Relaxed structures from a DFT study of a P vacancy near the interface of pseudomorphic In0.5Ga0.5P on GaAs(001)

They can include metastable forms and reference structures, such as a clean host or a free molecule. Learned potentials proposed many of the starting structures, and made any amorphous part.

A periodic cell (As48Ga76In20P47, charge -2, net moment 1 μB), relaxed in r2SCAN:
191
Lattice="11.3359 0 0 0 11.3359 0 0 0 33.8213" pbc="T T T"
Ga 0.015 0.017 0.642
Ga 5.686 0.021 0.642
Ga 2.851 2.858 0.61
Ga 8.516 2.852 0.609
Ga 0.016 5.687 0.642
Ga 5.682 5.685 0.642
Ga 2.848 8.522 0.609
Ga 8.517 8.522 0.61
As 1.42 1.454 2.05
As 4.276 9.914 2.05
As 7.088 1.454 2.054
As 4.275 4.247 2.054
As 9.943 4.245 2.05
As 1.419 7.122 2.052
As 7.087 7.12 2.05
As 9.943 9.913 2.053
Ga 2.838 0.006 3.448
Ga 8.507 0.005 3.45
Ga 8.506 5.673 3.449
Ga 0.004 2.839 3.489
Ga 5.672 2.839 3.491
Ga 2.838 5.675 3.45
Ga 0.004 8.507 3.49
Ga 5.672 8.507 3.489
As 4.248 1.411 4.891
As 9.916 1.411 4.891
As 1.424 4.26 4.89
As 7.091 4.26 4.891
As 4.249 7.078 4.891
As 9.916 7.079 4.89
As 1.424 9.928 4.89
As 7.092 9.928 4.89
Ga 2.827 2.826 6.313
Ga 8.494 2.825 6.315
Ga 5.66 5.658 6.318
Ga 11.33 5.66 6.316
Ga 2.827 8.493 6.312
Ga 8.496 8.494 6.313
Ga 5.662 11.327 6.316
Ga 11.329 11.327 6.316
As 1.407 1.407 7.73
As 7.074 1.405 7.735
As 4.242 4.235 7.735
As 9.911 4.238 7.73
As 1.408 7.075 7.733
As 7.076 7.074 7.73
As 4.244 9.904 7.729
As 9.911 9.905 7.734
Ga 5.646 2.807 9.167
Ga 11.318 2.813 9.158
Ga 2.816 5.646 9.163
Ga 8.485 5.646 9.158
Ga 5.651 8.48 9.158
Ga 11.319 8.481 9.163
Ga 2.816 11.313 9.154
Ga 8.484 11.314 9.163
As 4.224 1.383 10.578
As 9.901 1.396 10.573
As 1.394 4.223 10.574
As 7.066 4.224 10.57
As 4.235 7.063 10.573
As 9.9 7.06 10.574
As 1.401 9.895 10.573
As 7.063 9.889 10.574
Ga 2.797 2.793 12.009
Ga 8.472 2.801 12.006
Ga 5.642 5.632 12.002
Ga 11.306 5.632 12.006
Ga 2.812 8.472 12.008
Ga 8.472 8.465 12.009
Ga 5.635 11.29 12.009
Ga 11.314 11.307 12.002
As 1.379 1.378 13.431
As 7.05 1.374 13.404
As 4.221 4.209 13.401
As 9.877 4.224 13.42
As 1.399 7.04 13.407
As 7.062 7.033 13.42
As 4.223 9.873 13.436
As 9.887 9.895 13.403
Ga 5.627 2.785 14.832
Ga 11.305 8.463 14.81
Ga 11.27 2.79 14.854
Ga 2.802 5.609 14.851
Ga 8.456 5.616 14.889
Ga 5.634 8.424 14.861
Ga 2.809 11.303 14.874
Ga 8.459 11.294 14.851
As 1.366 4.196 16.243
As 9.899 7.067 16.242
As 1.37 9.854 16.232
As 7.053 9.851 16.243
As 4.232 1.397 16.265
As 9.82 1.41 16.269
As 7.028 4.167 16.275
As 4.245 6.972 16.274
Ga 2.811 8.423 17.642
Ga 11.272 11.306 17.618
Ga 2.789 2.812 17.708
Ga 11.288 5.624 17.666
Ga 8.468 8.448 17.7
Ga 5.674 11.296 17.68
Ga 8.364 2.757 17.801
Ga 5.614 5.512 17.775
P 1.408 1.284 18.904
P 4.165 9.911 18.875
P 9.811 4.294 18.982
P 7.114 6.935 18.987
P 1.441 6.971 18.955
P 9.829 9.974 18.959
P 6.935 1.34 19.142
P 4.175 4.128 19.143
Ga 3.041 0.161 20.285
In 0 2.804 20.367
Ga 2.813 5.63 20.38
In 0.04 8.545 20.389
In 5.648 8.493 20.36
Ga 8.451 11.332 20.376
Ga 8.428 5.577 20.467
In 4.87 2.151 20.949
P 7.055 4.058 21.688
P 1.657 10.008 21.702
P 9.773 1.422 21.791
P 1.534 4.238 21.798
P 4.118 7.077 21.785
P 9.787 7.102 21.764
P 7.211 9.889 21.795
In 5.707 0.231 23.033
In 0.086 0.046 23.14
Ga 3.108 2.944 23.101
In 5.745 5.644 23.134
Ga 8.471 2.893 23.17
In 0.019 5.709 23.184
Ga 8.54 8.524 23.207
Ga 2.869 8.572 23.156
P 1.672 1.503 24.508
P 4.202 10.047 24.505
P 7.259 1.454 24.648
P 9.822 4.28 24.604
P 1.574 7.149 24.598
P 7.234 7.109 24.603
P 9.857 9.975 24.593
P 4.183 4.375 24.681
In 5.704 8.598 25.95
Ga 2.879 0.06 25.958
Ga 8.567 0.051 26.021
In 0.093 2.87 25.953
In 5.706 2.886 26.021
Ga 8.537 5.702 26.013
Ga 2.88 5.77 26.045
In 0.035 8.551 26.018
P 4.166 1.448 27.441
P 9.884 1.468 27.436
P 1.572 4.313 27.439
P 9.838 7.117 27.448
P 4.188 7.189 27.449
P 1.583 9.989 27.426
P 7.246 9.97 27.437
P 7.241 4.304 27.462
Ga 2.867 2.877 28.825
Ga 8.555 2.874 28.827
Ga 8.531 8.538 28.832
Ga 2.872 8.575 28.839
In 0.049 0.045 28.877
In 5.703 0.039 28.868
In 0.031 5.701 28.879
In 5.698 5.73 28.866
P 1.587 1.483 30.296
P 7.257 1.477 30.279
P 4.153 4.275 30.278
P 9.821 4.265 30.298
P 7.247 7.148 30.296
P 1.583 7.153 30.28
P 4.155 9.949 30.302
P 9.824 9.934 30.281
Ga 2.863 0.041 31.691
Ga 8.529 0.028 31.675
In 0.025 2.861 31.726
In 5.695 2.866 31.706
Ga 2.857 5.702 31.674
Ga 8.524 5.698 31.684
In 0.024 8.53 31.717
In 5.689 8.533 31.725
P 4.22 1.365 33.141
P 9.88 1.352 33.139
P 1.502 4.369 33.137
P 7.166 4.364 33.138
P 4.211 7.022 33.139
P 9.881 7.024 33.139
P 1.5 10.035 33.137
P 7.17 10.035 33.138

A periodic cell (As48Ga76In20P47, net moment 1 μB), relaxed in r2SCAN:
191
Lattice="11.3359 0 0 0 11.3359 0 0 0 33.8213" pbc="T T T"
Ga 5.664 0.024 0.647
Ga 2.83 2.856 0.62
Ga 8.498 2.853 0.617
Ga 11.334 5.688 0.648
Ga 2.83 8.522 0.617
Ga 8.499 8.521 0.619
Ga 11.332 0.019 0.653
Ga 5.664 5.687 0.653
As 1.406 1.452 2.056
As 7.074 1.452 2.055
As 4.263 4.244 2.058
As 9.931 4.243 2.053
As 1.406 7.12 2.055
As 7.075 7.12 2.056
As 4.263 9.913 2.052
As 9.93 9.91 2.057
Ga 2.833 0.008 3.449
Ga 8.5 0.008 3.45
Ga 8.501 5.675 3.45
Ga 5.666 2.842 3.492
Ga 11.334 2.842 3.491
Ga 2.832 5.676 3.451
Ga 5.666 8.511 3.49
Ga 11.334 8.509 3.492
As 4.249 1.41 4.891
As 9.917 1.41 4.891
As 1.425 4.26 4.891
As 7.093 4.26 4.891
As 4.249 7.079 4.891
As 9.917 7.078 4.891
As 1.425 9.928 4.891
As 7.092 9.928 4.891
Ga 2.835 2.829 6.307
Ga 8.503 2.829 6.307
Ga 0.001 5.664 6.31
Ga 5.669 5.663 6.311
Ga 2.834 8.497 6.307
Ga 8.503 8.497 6.307
Ga 0.001 11.331 6.311
Ga 5.669 11.332 6.31
As 1.422 1.407 7.729
As 7.09 1.407 7.729
As 4.258 4.236 7.731
As 9.925 4.239 7.728
As 1.421 7.075 7.729
As 7.09 7.075 7.729
As 4.257 9.906 7.728
As 9.925 9.906 7.73
Ga 0.004 2.818 9.145
Ga 2.837 5.651 9.147
Ga 8.505 5.651 9.147
Ga 0.003 8.484 9.148
Ga 5.67 8.486 9.145
Ga 2.837 11.318 9.147
Ga 8.505 11.319 9.147
Ga 5.673 2.814 9.15
As 4.261 1.389 10.57
As 9.927 1.397 10.565
As 1.423 4.226 10.567
As 7.093 4.225 10.568
As 4.259 7.064 10.565
As 9.927 7.062 10.569
As 1.425 9.893 10.567
As 7.091 9.893 10.566
Ga 2.841 2.803 11.983
Ga 8.512 2.807 11.988
Ga 0.004 5.637 11.986
Ga 5.673 5.641 11.98
Ga 2.839 8.471 11.988
Ga 8.504 8.472 11.986
Ga 0.005 11.309 11.979
Ga 5.673 11.298 11.991
As 1.432 1.374 13.401
As 7.099 1.376 13.402
As 4.255 4.225 13.398
As 9.925 4.224 13.413
As 1.432 7.04 13.406
As 7.099 7.039 13.405
As 4.258 9.875 13.417
As 9.922 9.895 13.398
Ga 0.018 2.794 14.807
Ga 5.681 2.805 14.797
Ga 2.839 5.619 14.842
Ga 5.673 8.436 14.822
Ga 0.001 8.461 14.793
Ga 2.844 11.296 14.837
Ga 8.508 11.296 14.837
Ga 8.505 5.629 14.85
As 4.272 1.405 16.223
As 9.932 1.406 16.233
As 7.083 4.186 16.249
As 9.94 7.066 16.237
As 1.417 9.848 16.228
As 7.083 9.85 16.23
As 1.423 4.185 16.254
As 4.29 6.998 16.268
Ga 0.004 5.625 17.646
Ga 2.832 8.406 17.634
Ga 5.707 11.331 17.611
Ga 11.318 11.278 17.611
Ga 2.885 2.809 17.684
Ga 8.504 2.798 17.691
Ga 5.674 5.542 17.731
Ga 8.503 8.451 17.67
P 1.457 1.328 18.94
P 4.246 9.918 18.896
P 7.145 1.306 18.968
P 9.872 4.301 18.977
P 1.495 6.937 18.974
P 7.141 6.958 18.974
P 9.869 9.957 18.956
P 4.246 4.156 19.117
Ga 2.613 11.022 20.101
In 0.005 2.824 20.429
Ga 2.854 5.597 20.424
Ga 8.482 5.62 20.413
In 11.318 8.434 20.364
In 5.705 8.473 20.417
Ga 8.493 11.292 20.381
In 5.583 2.481 20.667
P 9.751 1.432 21.793
P 1.595 4.182 21.844
P 7.165 4.189 21.788
P 4.117 7.086 21.797
P 9.755 7.09 21.811
P 1.522 9.9 21.801
P 7.145 9.984 21.823
In 5.471 0.433 22.861
In 11.318 0.055 23.208
Ga 8.484 2.87 23.246
In 0.027 5.676 23.204
In 5.674 5.662 23.213
Ga 2.879 8.535 23.223
Ga 8.463 8.554 23.218
Ga 2.952 2.792 23.299
P 4.167 10.114 24.459
P 7.134 1.446 24.574
P 1.51 1.452 24.649
P 9.798 4.294 24.631
P 1.54 7.14 24.617
P 7.186 7.126 24.619
P 9.788 9.951 24.616
P 4.127 4.322 24.69
In 5.646 8.639 25.947
Ga 2.83 0.032 26.009
Ga 8.455 0.041 25.999
Ga 8.493 5.716 26.041
In 11.328 8.543 26.049
In 5.675 2.878 26.062
In 11.319 2.881 26.07
Ga 2.836 5.751 26.068
P 9.762 1.442 27.446
P 4.147 7.195 27.431
P 1.537 9.971 27.45
P 7.186 9.974 27.445
P 4.125 1.439 27.453
P 1.532 4.313 27.465
P 7.201 4.31 27.471
P 9.799 7.112 27.463
Ga 8.489 8.542 28.847
In 5.657 0.04 28.903
In 11.322 0.044 28.883
Ga 2.831 2.871 28.851
Ga 8.49 2.872 28.864
In 5.656 5.743 28.877
In 11.329 5.704 28.916
Ga 2.831 8.558 28.862
P 1.539 1.477 30.291
P 7.207 1.475 30.304
P 4.121 4.277 30.279
P 9.784 4.256 30.306
P 1.55 7.149 30.298
P 7.212 7.149 30.298
P 4.117 9.936 30.31
P 9.784 9.93 30.288
Ga 2.824 0.036 31.696
Ga 8.497 0.029 31.693
In 5.657 2.875 31.731
In 11.332 2.861 31.743
Ga 2.831 5.699 31.691
Ga 8.494 5.698 31.695
In 5.662 8.533 31.743
In 11.328 8.535 31.734
P 9.856 1.349 33.146
P 4.186 1.36 33.142
P 1.479 4.365 33.143
P 7.143 4.365 33.145
P 4.188 7.018 33.146
P 9.856 7.021 33.142
P 1.474 10.034 33.144
P 7.146 10.033 33.146

A periodic cell (As48Ga76In20P47, charge +2, net moment 1 μB), relaxed in r2SCAN:
191
Lattice="11.3359 0 0 0 11.3359 0 0 0 33.8213" pbc="T T T"
Ga 0.002 0.018 0.649
Ga 5.671 0.022 0.643
Ga 2.837 2.856 0.614
Ga 8.504 2.853 0.614
Ga 0.003 5.688 0.645
Ga 5.67 5.686 0.648
Ga 2.836 8.522 0.613
Ga 8.506 8.521 0.613
As 1.411 1.453 2.049
As 7.078 1.452 2.049
As 9.936 4.243 2.047
As 1.411 7.12 2.049
As 7.079 7.12 2.049
As 4.268 9.913 2.046
As 4.268 4.243 2.051
As 9.935 9.91 2.05
Ga 2.836 0.009 3.444
Ga 8.503 0.008 3.445
Ga 2.835 5.676 3.446
Ga 8.504 5.676 3.445
Ga 0.002 2.842 3.487
Ga 5.669 2.842 3.488
Ga 0.002 8.509 3.488
Ga 5.669 8.511 3.486
As 4.251 1.411 4.883
As 9.919 1.411 4.883
As 1.427 4.26 4.884
As 7.095 4.26 4.883
As 4.252 7.079 4.883
As 9.919 7.079 4.883
As 1.427 9.929 4.882
As 7.095 9.928 4.883
Ga 2.836 2.83 6.306
Ga 8.502 2.83 6.306
Ga 0.001 5.664 6.309
Ga 5.669 5.663 6.31
Ga 2.835 8.498 6.305
Ga 8.503 8.498 6.305
Ga 0.001 11.332 6.309
Ga 5.669 11.332 6.308
As 1.422 1.408 7.722
As 7.088 1.408 7.723
As 4.257 4.237 7.724
As 9.924 4.24 7.721
As 1.421 7.076 7.722
As 7.09 7.076 7.722
As 4.256 9.907 7.72
As 9.925 9.907 7.723
Ga 0.001 2.819 9.146
Ga 2.834 5.652 9.148
Ga 8.503 5.652 9.148
Ga 5.668 8.486 9.146
Ga 2.835 11.319 9.148
Ga 8.502 11.32 9.149
Ga 5.669 2.815 9.153
Ga 0 8.485 9.15
As 4.255 1.39 10.567
As 9.924 1.398 10.559
As 1.419 4.227 10.561
As 7.09 4.227 10.563
As 4.256 7.066 10.559
As 9.924 7.064 10.565
As 1.422 9.895 10.563
As 7.088 9.894 10.561
Ga 2.832 2.804 11.988
Ga 8.507 2.807 11.99
Ga -0.001 5.638 11.989
Ga 5.669 5.643 11.983
Ga 2.836 8.473 11.99
Ga 8.499 8.473 11.99
Ga 0 11.311 11.982
Ga 5.668 11.299 11.993
As 1.42 1.377 13.403
As 7.094 1.377 13.397
As 4.25 4.226 13.393
As 9.918 4.225 13.41
As 1.428 7.041 13.401
As 7.092 7.041 13.404
As 4.252 9.877 13.414
As 9.916 9.897 13.395
Ga 0 2.796 14.816
Ga 5.673 2.804 14.796
Ga 2.833 5.619 14.841
Ga 5.666 8.44 14.826
Ga 11.33 8.462 14.791
Ga 2.836 11.299 14.836
Ga 8.5 11.297 14.839
Ga 8.498 5.63 14.852
As 4.263 1.408 16.221
As 9.907 1.411 16.244
As 1.417 4.186 16.25
As 7.072 4.186 16.246
As 9.934 7.068 16.232
As 1.409 9.852 16.221
As 7.075 9.857 16.232
As 4.282 6.998 16.264
Ga 5.695 0.001 17.614
Ga 11.334 5.625 17.637
Ga 2.823 8.41 17.625
Ga 11.309 11.28 17.604
Ga 2.877 2.813 17.68
Ga 8.472 2.799 17.709
Ga 5.668 5.543 17.726
Ga 8.496 8.453 17.664
P 1.456 1.324 18.933
P 4.238 9.917 18.888
P 9.86 9.963 18.947
P 7.096 1.316 19.007
P 9.864 4.303 18.969
P 1.485 6.944 18.964
P 7.139 6.955 18.966
P 4.239 4.157 19.119
Ga 2.609 11.018 20.096
In 11.309 2.793 20.401
Ga 2.876 5.635 20.398
Ga 8.476 5.614 20.403
In 11.311 8.442 20.352
In 5.701 8.472 20.394
Ga 8.488 11.296 20.369
In 5.535 2.491 20.715
P 9.737 1.43 21.791
P 1.544 4.229 21.79
P 7.169 4.18 21.786
P 4.12 7.099 21.794
P 9.743 7.101 21.794
P 1.523 9.893 21.795
P 7.169 9.956 21.805
In 5.551 0.342 22.884
In 11.305 0.04 23.174
In 5.705 5.693 23.179
In 11.324 5.72 23.215
Ga 2.877 8.538 23.226
Ga 8.476 8.551 23.229
Ga 8.486 2.872 23.252
Ga 2.642 3.127 23.508
P 4.178 10.103 24.466
P 1.529 1.433 24.621
P 7.16 1.432 24.58
P 9.805 4.289 24.631
P 1.548 7.137 24.619
P 7.199 7.124 24.625
P 9.806 9.948 24.619
P 4.183 4.349 24.703
Ga 2.876 0.031 26.028
Ga 8.478 0.032 26.011
Ga 8.503 5.712 26.049
In 5.662 8.634 25.959
In 5.7 2.839 26.08
In 11.323 2.886 26.082
Ga 2.831 5.766 26.093
In 0.003 8.541 26.06
P 9.787 1.431 27.445
P 4.163 7.189 27.432
P 1.551 9.978 27.441
P 7.2 9.972 27.449
P 4.136 1.439 27.468
P 1.543 4.309 27.467
P 7.209 4.305 27.466
P 9.808 7.11 27.463
In 0.004 0.038 28.897
In 5.674 0.032 28.916
Ga 2.839 2.873 28.867
Ga 8.507 2.87 28.863
In -0.001 5.706 28.922
In 5.669 5.734 28.887
Ga 8.5 8.538 28.853
Ga 2.841 8.558 28.863
P 1.549 1.476 30.296
P 7.223 1.475 30.299
P 4.131 4.276 30.283
P 9.793 4.254 30.303
P 7.221 7.147 30.298
P 1.559 7.151 30.293
P 4.126 9.931 30.308
P 9.794 9.927 30.287
Ga 2.834 0.033 31.699
Ga 8.508 0.027 31.694
In 0.003 2.86 31.746
In 5.67 2.872 31.731
Ga 2.839 5.7 31.693
Ga 8.502 5.696 31.695
In 0.001 8.532 31.736
In 5.67 8.529 31.745
P 9.863 1.348 33.144
P 4.196 1.359 33.137
P 1.486 4.366 33.139
P 7.15 4.365 33.142
P 4.195 7.018 33.144
P 9.864 7.02 33.139
P 1.481 10.033 33.141
P 7.154 10.033 33.141

A periodic cell (As48Ga76In20P47, charge +3), relaxed in r2SCAN:
191
Lattice="11.3359 0 0 0 11.3359 0 0 0 33.8213" pbc="T T T"
Ga 5.668 0.025 0.636
Ga 11.335 0.02 0.643
Ga 2.834 2.858 0.607
Ga 8.5 2.855 0.607
Ga 0 5.69 0.638
Ga 5.667 5.688 0.642
Ga 2.832 8.524 0.607
Ga 8.502 8.523 0.606
As 1.408 1.454 2.043
As 7.076 1.454 2.043
As 4.265 4.245 2.045
As 9.934 4.245 2.041
As 1.408 7.122 2.043
As 7.077 7.122 2.043
As 4.266 9.914 2.04
As 9.933 9.911 2.045
Ga 2.833 0.01 3.441
Ga 8.5 0.009 3.442
Ga 2.832 5.677 3.442
Ga 8.5 5.677 3.441
Ga 5.666 2.843 3.485
Ga 11.334 2.844 3.484
Ga 5.666 8.512 3.483
Ga 11.334 8.511 3.485
As 4.25 1.411 4.878
As 9.917 1.411 4.878
As 1.425 4.26 4.878
As 7.093 4.26 4.878
As 4.25 7.079 4.878
As 9.918 7.078 4.878
As 1.425 9.928 4.877
As 7.093 9.928 4.878
Ga 2.833 2.83 6.306
Ga 8.5 2.83 6.306
Ga 5.666 5.663 6.31
Ga 11.334 5.664 6.309
Ga 2.832 8.498 6.305
Ga 8.501 8.498 6.306
Ga 5.666 11.332 6.309
Ga 11.335 11.331 6.309
As 1.421 1.405 7.718
As 7.088 1.406 7.719
As 4.256 4.235 7.721
As 9.924 4.238 7.718
As 1.42 7.074 7.719
As 7.089 7.074 7.718
As 4.255 9.905 7.717
As 9.924 9.905 7.719
Ga 0 2.817 9.15
Ga 5.668 2.814 9.157
Ga 2.833 5.65 9.152
Ga 8.502 5.65 9.153
Ga -0.001 8.484 9.155
Ga 5.667 8.485 9.15
Ga 2.834 11.317 9.152
Ga 8.501 11.318 9.153
As 4.256 1.387 10.566
As 9.925 1.395 10.558
As 1.42 4.224 10.56
As 7.091 4.224 10.561
As 4.256 7.063 10.558
As 9.924 7.061 10.563
As 1.423 9.892 10.562
As 7.088 9.891 10.56
Ga 2.832 2.802 11.995
Ga 8.507 2.805 11.997
Ga 0 5.636 11.996
Ga 5.669 5.64 11.99
Ga 2.836 8.47 11.997
Ga 8.499 8.471 11.997
Ga 0.001 11.308 11.989
Ga 5.669 11.296 12
As 1.422 1.374 13.404
As 7.096 1.374 13.398
As 4.251 4.222 13.393
As 9.92 4.222 13.41
As 1.43 7.038 13.402
As 7.094 7.038 13.404
As 4.254 9.874 13.415
As 9.918 9.894 13.395
Ga 0.002 2.794 14.826
Ga 5.675 2.801 14.805
Ga 5.668 8.437 14.835
Ga 11.332 8.46 14.8
Ga 2.838 11.297 14.845
Ga 8.502 11.295 14.848
Ga 2.835 5.616 14.85
Ga 8.499 5.627 14.861
As 4.265 1.405 16.223
As 9.909 1.409 16.246
As 7.075 4.183 16.247
As 9.936 7.065 16.233
As 1.411 9.85 16.223
As 7.078 9.855 16.234
As 1.42 4.183 16.252
As 4.285 6.994 16.267
Ga 0.001 5.623 17.646
Ga 2.827 8.408 17.633
Ga 5.699 11.335 17.622
Ga 11.313 11.28 17.612
Ga 2.881 2.811 17.69
Ga 8.474 2.797 17.719
Ga 5.671 5.54 17.737
Ga 8.5 8.451 17.673
P 1.458 1.323 18.935
P 4.241 9.916 18.889
P 9.862 9.963 18.948
P 7.099 1.315 19.009
P 9.867 4.301 18.972
P 1.488 6.943 18.966
P 7.142 6.953 18.967
P 4.244 4.155 19.123
Ga 2.613 11.016 20.101
In 11.314 2.793 20.407
Ga 2.88 5.635 20.404
Ga 8.478 5.613 20.411
In 11.314 8.441 20.358
In 5.706 8.472 20.4
Ga 8.493 11.296 20.376
In 5.535 2.484 20.726
P 9.739 1.431 21.792
P 1.546 4.232 21.792
P 7.17 4.178 21.786
P 4.123 7.1 21.795
P 9.745 7.101 21.796
P 1.525 9.893 21.797
P 7.174 9.956 21.805
In 5.556 0.338 22.889
In 11.308 0.041 23.178
In 5.708 5.693 23.181
In 11.326 5.722 23.217
Ga 2.88 8.538 23.23
Ga 8.479 8.551 23.232
Ga 8.489 2.874 23.255
Ga 2.641 3.132 23.513
P 4.179 10.105 24.465
P 1.531 1.435 24.621
P 7.162 1.434 24.58
P 9.806 4.292 24.631
P 1.549 7.139 24.619
P 7.201 7.126 24.625
P 9.808 9.95 24.619
P 4.185 4.352 24.704
Ga 2.877 0.034 26.028
Ga 8.479 0.033 26.011
Ga 8.504 5.714 26.049
In 5.663 8.635 25.958
In 5.701 2.841 26.079
In 11.324 2.888 26.081
Ga 2.832 5.768 26.093
In 0.004 8.543 26.059
P 9.786 1.434 27.444
P 4.163 7.193 27.43
P 1.551 9.98 27.439
P 7.199 9.974 27.446
P 4.137 1.443 27.467
P 1.543 4.312 27.465
P 7.209 4.307 27.465
P 9.808 7.113 27.462
In 0.004 0.04 28.892
In 5.673 0.034 28.912
Ga 2.838 2.875 28.864
Ga 8.505 2.873 28.86
In 5.668 5.737 28.882
In 11.335 5.707 28.918
Ga 8.499 8.54 28.85
Ga 2.84 8.561 28.86
P 1.548 1.478 30.292
P 7.221 1.477 30.296
P 4.129 4.28 30.279
P 9.791 4.257 30.3
P 7.22 7.149 30.294
P 1.557 7.153 30.289
P 4.124 9.935 30.305
P 9.792 9.931 30.283
Ga 2.831 0.036 31.694
Ga 8.506 0.029 31.689
In 0 2.862 31.739
In 5.667 2.874 31.724
Ga 2.836 5.703 31.688
Ga 8.5 5.699 31.69
In 5.668 8.531 31.738
In 11.335 8.535 31.729
P 4.193 1.362 33.133
P 9.86 1.351 33.139
P 1.482 4.368 33.135
P 7.147 4.367 33.138
P 4.192 7.021 33.14
P 9.861 7.023 33.134
P 1.478 10.035 33.137
P 7.15 10.035 33.137

A periodic cell (As48Ga76In20P47, charge -4, net moment 1 μB), relaxed in r2SCAN:
191
Lattice="11.3359 0 0 0 11.3359 0 0 0 33.8213" pbc="T T T"
Ga 5.64 0.012 0.631
Ga 11.308 0.008 0.635
Ga 2.806 2.845 0.605
Ga 8.476 2.843 0.595
Ga 5.642 5.677 0.635
Ga 11.311 5.676 0.63
Ga 2.808 8.511 0.595
Ga 8.476 8.511 0.6
As 1.386 1.438 2.049
As 7.056 1.439 2.046
As 9.912 4.228 2.045
As 1.388 7.105 2.046
As 7.056 7.106 2.049
As 4.242 9.898 2.045
As 9.911 9.896 2.049
As 4.244 4.23 2.05
Ga 2.825 0.003 3.439
Ga 8.493 0.004 3.439
Ga 2.825 5.672 3.44
Ga 8.495 5.671 3.439
Ga 5.659 2.836 3.482
Ga 11.326 2.837 3.482
Ga 5.658 8.506 3.48
Ga 11.327 8.504 3.482
As 4.246 1.402 4.888
As 9.914 1.402 4.887
As 1.421 4.252 4.886
As 7.09 4.252 4.886
As 4.246 7.07 4.887
As 9.914 7.069 4.888
As 1.421 9.919 4.886
As 7.089 9.92 4.886
Ga 2.845 2.832 6.306
Ga 8.513 2.832 6.304
Ga 0.011 5.665 6.309
Ga 5.679 5.665 6.309
Ga 2.844 8.499 6.304
Ga 8.512 8.501 6.305
Ga 0.011 11.333 6.309
Ga 5.679 11.333 6.309
As 1.435 1.405 7.731
As 7.105 1.405 7.728
As 4.271 4.237 7.732
As 9.939 4.236 7.73
As 1.436 7.073 7.73
As 7.103 7.074 7.731
As 4.271 9.902 7.729
As 9.938 9.905 7.732
Ga 0.027 2.824 9.156
Ga 5.698 2.821 9.152
Ga 2.862 5.658 9.156
Ga 8.53 5.658 9.155
Ga 0.028 8.491 9.154
Ga 5.695 8.491 9.156
Ga 2.864 11.323 9.153
Ga 8.53 11.327 9.157
As 4.294 1.391 10.569
As 9.955 1.4 10.577
As 1.452 4.228 10.575
As 7.122 4.227 10.573
As 4.286 7.067 10.577
As 9.957 7.065 10.574
As 1.452 9.895 10.573
As 7.119 9.897 10.575
Ga 2.881 2.805 11.994
Ga 8.544 2.816 12.01
Ga 0.041 5.647 12.004
Ga 5.709 5.644 11.999
Ga 2.874 8.482 12.01
Ga 8.543 8.481 12.002
Ga 0.043 11.315 12
Ga 5.712 11.313 12.008
As 1.481 1.375 13.406
As 7.14 1.381 13.422
As 4.296 4.217 13.406
As 9.966 4.229 13.422
As 1.47 7.044 13.421
As 7.139 7.044 13.409
As 4.294 9.893 13.422
As 9.961 9.898 13.411
Ga 0.066 2.795 14.825
Ga 5.716 2.799 14.838
Ga 0.048 8.475 14.829
Ga 5.713 8.45 14.832
Ga 2.885 5.614 14.867
Ga 8.546 5.634 14.874
Ga 2.886 11.303 14.879
Ga 8.563 11.306 14.878
As 7.12 9.859 16.237
As 4.308 1.405 16.264
As 10.02 1.393 16.253
As 1.472 4.174 16.268
As 7.132 4.187 16.262
As 4.327 7.015 16.251
As 9.981 7.069 16.253
As 1.464 9.85 16.258
Ga 8.573 2.778 17.693
Ga 0.052 5.616 17.668
Ga 5.71 5.577 17.724
Ga 2.903 8.424 17.678
Ga 8.544 8.468 17.697
Ga 0.094 11.303 17.708
Ga 5.717 11.287 17.676
Ga 2.896 2.784 17.762
P 7.217 1.297 18.937
P 4.233 9.91 18.933
P 9.925 4.287 18.99
P 1.529 6.935 18.979
P 7.183 6.967 18.981
P 9.908 9.964 18.969
P 1.59 1.252 19.059
P 4.294 4.21 19.082
In 0.077 2.78 20.431
Ga 2.893 5.599 20.449
Ga 8.544 5.643 20.427
In 0.009 8.43 20.386
In 5.756 8.526 20.432
Ga 8.486 11.258 20.429
In 5.712 2.578 20.593
Ga 3.031 11.244 20.556
P 9.767 1.432 21.794
P 7.235 4.25 21.78
P 4.124 7.122 21.804
P 9.794 7.082 21.818
P 1.492 9.857 21.781
P 1.651 4.144 21.876
P 7.084 10.066 21.892
In 4.618 0.854 22.51
Ga 8.432 8.582 23.146
In 11.327 0.007 23.187
In 0.034 5.625 23.194
In 5.656 5.654 23.19
Ga 2.821 8.56 23.24
Ga 8.42 2.807 23.252
Ga 2.97 2.728 23.408
P 6.98 1.327 24.418
P 4.14 10.165 24.409
P 9.752 4.276 24.623
P 1.509 7.116 24.633
P 7.163 7.142 24.598
P 9.745 9.956 24.611
P 1.413 1.452 24.712
P 4.11 4.351 24.731
Ga 8.364 0.088 25.908
In 5.592 8.674 25.873
Ga 2.786 -0.001 25.976
In 5.691 2.819 25.971
Ga 8.452 5.715 26.003
In 11.281 8.541 26.013
In 11.235 2.874 26.091
Ga 2.817 5.763 26.077
P 4.093 1.436 27.422
P 7.162 4.289 27.447
P 4.126 7.216 27.431
P 7.152 9.972 27.414
P 9.686 1.425 27.456
P 1.497 4.303 27.467
P 9.76 7.105 27.453
P 1.489 9.953 27.455
Ga 2.804 2.853 28.819
Ga 8.439 2.865 28.849
In 5.621 5.728 28.834
Ga 8.443 8.54 28.808
Ga 2.795 8.554 28.849
In 5.618 0.031 28.855
In 11.271 0.036 28.853
In 11.292 5.697 28.892
P 1.506 1.459 30.278
P 7.16 1.459 30.3
P 9.747 4.246 30.3
P 4.088 4.264 30.266
P 1.515 7.135 30.296
P 7.177 7.133 30.281
P 4.085 9.934 30.303
P 9.74 9.915 30.28
Ga 2.791 0.027 31.679
Ga 8.459 0.016 31.673
In 11.301 2.846 31.718
In 5.618 2.863 31.715
Ga 2.8 5.682 31.671
Ga 8.461 5.69 31.675
In 5.629 8.519 31.716
In 11.291 8.525 31.714
P 4.154 1.345 33.139
P 9.826 1.332 33.134
P 1.449 4.347 33.134
P 7.112 4.352 33.136
P 4.16 7.001 33.135
P 9.827 7.005 33.135
P 1.443 10.019 33.136
P 7.114 10.016 33.137
